First-principles data

Q: What does DFT (PBEsol) give for HfTiC2 (P4/nmm, tetragonal)?
A: The density of states N(E) averaged over approximately E_F ± 0.4 eV is 0.158 states/eV per atom.

Task: estimate the DFT (PBEsol) result for FePt3Cu2 (Cmmm, orthorhombic).
Answer: density of states N(E) averaged over approximately E_F ± 0.4 eV 0.719 states/eV per atom, spin polarisation of the electronic states near the Fermi level -25.64 %, G_VRH 76.18 GPa, Young's modulus E in the Hill approximation 205.1 GPa, max. atomic spin moment m_s 3.129 Bohr magnetons and Poisson's ratio ν_H in the Hill approximation 0.346

Task: estimate the HSE06 hybrid DFT result for a Si-for-Ge substitution (site 4 of 12) in SnGe3 (Cm, monoclinic) (1 in 36).
Answer: density of states N(E) averaged over approximately E_F ± 0.4 eV 0.035 states/eV per atom

Q: What does HSE03 give for a neutral vanadium antisite on the Si site (10-fold site) in V2WSi6 (C222, orthorhombic) (36-atom cell)?
A: The density of states N(E) averaged over approximately E_F ± 0.4 eV is 0.331 states/eV per atom.

Q: What does DFT (PBEsol) give for a neutral missing Mn atom (site 2 of 3) in Mn5Al (Cmmm, orthorhombic) (36-atom cell) (remark: doubtful)?
A: The density of states N(E) averaged over approximately E_F ± 0.4 eV is 1.142 states/eV per atom, the spin polarisation of the electronic states near the Fermi level is 31.27 %, the total spin moment m_s of the cell is 15.42 Bohr magnetons and the max. atomic spin moment m_s is 2.510 Bohr magnetons.

Q: What does AM05 give for Ge6SiC (P1, triclinic)?
A: The density of states N(E) averaged over approximately E_F ± 0.4 eV is 0.108 states/eV per atom.

Task: estimate the AM05 result for a Sn-for-Al substitution in beta-Mn-type Mo3Al2C (1 in 16) (remark: doubtful: the cells may differ in a second way, such as a distortion that only some of them made, so their differences needn't come from the stated change).
Answer: density of states N(E) averaged over approximately E_F ± 0.4 eV 0.659 states/eV per atom

Q: What does HISS give for a neutral N interstitial in Ce5Fe2B6 (R-3m) (52-atom cell)?
A: The density of states N(E) averaged over approximately E_F ± 0.4 eV is 0.422 states/eV per atom.

Task: estimate the TM result for Fe6Co3PtNi2 (P4/mmm, tetragonal).
Answer: density of states N(E) averaged over approximately E_F ± 0.4 eV 0.848 states/eV per atom, spin polarisation of the electronic states near the Fermi level -59.37 % and max. atomic spin moment m_s 2.805 Bohr magnetons

Task: estimate the r2SCAN+SOC result for a substitutional Au impurity in Al (I4/mmm, tetragonal) (1 in 36).
Answer: density of states N(E) averaged over approximately E_F ± 0.4 eV 0.351 states/eV per atom

Q: What does HSE06 hybrid DFT give for a Ru-for-Fe substitution in FeIr2 (P-3m1, trigonal) (1 in 9)?
A: The density of states N(E) averaged over approximately E_F ± 0.4 eV is 0.662 states/eV per atom, the spin polarisation of the electronic states near the Fermi level is 5.56 %, the total spin moment m_s of the cell is 27.37 Bohr magnetons and the max. atomic spin moment m_s is 3.499 Bohr magnetons.

Q: What does DFT-LDA give for TaW3S4Se4 (Imm2, orthorhombic)?
A: The density of states N(E) averaged over approximately E_F ± 0.4 eV is 0.291 states/eV per atom.

Q: What does HSE06 hybrid DFT give for an Ag-for-In substitution (site 1 of 4) in RhIn5 (Pmma, orthorhombic) (1 in 20)?
A: The density of states N(E) averaged over approximately E_F ± 0.4 eV is 0.309 states/eV per atom.

Q: What does rVV10 give for a neutral missing Se atom (site 2 of 5) in Hf3Ti2Se10 (P-3m1, trigonal) (45-atom cell)?
A: The density of states N(E) averaged over approximately E_F ± 0.4 eV is 0.358 states/eV per atom.

Task: estimate the r2SCAN+rVV10 result for an Ag-for-Al substitution in AlB2 (P6/mmm, hexagonal) (1 in 24).
Answer: density of states N(E) averaged over approximately E_F ± 0.4 eV 0.121 states/eV per atom

Task: estimate the r2SCAN meta-GGA result for a P-for-B substitution in hexagonal TaB2 (1 in 16).
Answer: density of states N(E) averaged over approximately E_F ± 0.4 eV 0.328 states/eV per atom

Q: What does EV93 give for a Mn-for-Fe substitution (next to 9 Ni and 3 Pd) in Fe3CoPd2Ni6 (Pm, monoclinic) (1 in 6)?
A: The density of states N(E) averaged over approximately E_F ± 0.4 eV is 0.712 states/eV per atom, the spin polarisation of the electronic states near the Fermi level is -54.79 %, the total spin moment m_s of the cell is 30.59 Bohr magnetons and the max. atomic spin moment m_s is 3.531 Bohr magnetons.

Task: estimate the r2SCAN+SOC result for a neutral missing In atom in Ta4InC2As (P-6m2, hexagonal) (32-atom cell).
Answer: density of states N(E) averaged over approximately E_F ± 0.4 eV 0.347 states/eV per atom

Q: What does OFR2 give for PtBi2 (P-3m1)?
A: The density of states N(E) averaged over approximately E_F ± 0.4 eV is 0.578 states/eV per atom.

Q: What does mBEEF give for Ta3V3SiGe2 (P-62m)?
A: The density of states N(E) averaged over approximately E_F ± 0.4 eV is 0.386 states/eV per atom, the spin polarisation of the electronic states near the Fermi level is -22.67 % and the max. atomic spin moment m_s is 1.403 Bohr magnetons.

Task: estimate the HSE06 hybrid DFT result for YPd6Al (P4/mmm, tetragonal).
Answer: density of states N(E) averaged over approximately E_F ± 0.4 eV 0.454 states/eV per atom

Q: What does r2SCAN+SOC give for SrMg2SnSi (I4mm)?
A: The density of states N(E) averaged over approximately E_F ± 0.4 eV is 0.300 states/eV per atom.

Q: What does DFT (PBEsol) give for a neutral Si-on-Co antisite in Hf3Co2Ni4Si6 (C2/m) (45-atom cell)?
A: The density of states N(E) averaged over approximately E_F ± 0.4 eV is 0.563 states/eV per atom, the spin polarisation of the electronic states near the Fermi level is -3.38 %, the total spin moment m_s of the cell is 1.935 Bohr magnetons and the max. atomic spin moment m_s is 0.280 Bohr magnetons.

Q: What does DFT (PBEsol) give for a vanadium-for-Ta substitution (site 1 of 2) in MnTa2S4Se2 (P3m1, trigonal) (1 in 8) (remark: not the ground state)?
A: The density of states N(E) averaged over approximately E_F ± 0.4 eV is 0.585 states/eV per atom, the spin polarisation of the electronic states near the Fermi level is -5.11 %, the total spin moment m_s of the cell is 11.81 Bohr magnetons and the max. atomic spin moment m_s is 3.058 Bohr magnetons.

Task: estimate the mTASK result for a neutral missing Pd atom (site 5 of 7) in Pd14ZnAs (Amm2, orthorhombic) (32-atom cell).
Answer: density of states N(E) averaged over approximately E_F ± 0.4 eV 0.955 states/eV per atom

Q: What does HSE06 hybrid DFT give for a neutral Se-on-Mn antisite (7-fold site) in MnSe (R-3m) (24-atom cell) (remark: not the ground state; doubtful: the result may owe much to the strain of another method's geometry)?
A: The density of states N(E) averaged over approximately E_F ± 0.4 eV is 0.185 states/eV per atom and the spin polarisation of the electronic states near the Fermi level is 66.30 %.

Task: estimate the HSE06 hybrid DFT result for Ti3CuGa3 (C2/m).
Answer: density of states N(E) averaged over approximately E_F ± 0.4 eV 0.479 states/eV per atom

Q: What does DFT (PBEsol) give for TaNb4Ge3 (C2/c, monoclinic)?
A: The density of states N(E) averaged over approximately E_F ± 0.4 eV is 0.547 states/eV per atom.

Q: What does r2SCAN+D3(BJ) give for Pd3In7 (Im-3m)?
A: The density of states N(E) averaged over approximately E_F ± 0.4 eV is 0.217 states/eV per atom.

Q: What does DFT-LDA give for a Zn-for-Fe substitution in L10 FePt (P4/mmm, tetragonal) (12.5% Zn)?
A: The density of states N(E) averaged over approximately E_F ± 0.4 eV is 0.882 states/eV per atom, the spin polarisation of the electronic states near the Fermi level is -43.05 %, the total spin moment m_s of the cell is 22.79 Bohr magnetons and the max. atomic spin moment m_s is 2.885 Bohr magnetons.

Task: estimate the vdW-DF2 result for MgY3Cu8 (Cm).
Answer: density of states N(E) averaged over approximately E_F ± 0.4 eV 0.603 states/eV per atom

Q: What does optB88-vdW give for a S-for-Te substitution (site 1 of 4) in HfZrTa2Te8 (P-3m1, trigonal) (1 in 24)?
A: The density of states N(E) averaged over approximately E_F ± 0.4 eV is 0.478 states/eV per atom.